free pair of neutral technetium and cadmium atoms, head-on impact, CM-frame energies, lowest electronic state obtained by scalar-relativistic CCSD(T) (remark: not checked against measurements) => distance of closest approach at 1 eV 2.305 Å, distance of closest approach at 3 eV 2.078 Å, distance of closest approach at 10 eV 1.781 Å, distance of closest approach at 30 eV 1.500 Å, distance of closest approach at 100 eV 1.187 Å, distance of closest approach at 300 eV 0.932 Å